According to revTPSS, GaAl3Sb3As (space group Pmm2) (+1.5% biaxial strain in the (100) plane) has a V/N of 28.3 Å³ per atom. According to DFT-r2SCAN, Rb₄STe (space group No. 166) has a calculated bandgap of 2.16 eV.